Calculated properties

With DFT (r2SCAN), we obtain for monoclinic Sc$_6$Bi$_2$SbTe$_3$ (C2/m) an average distance from the Te site to its 6 nearest neighbors of 2.994 angstrom.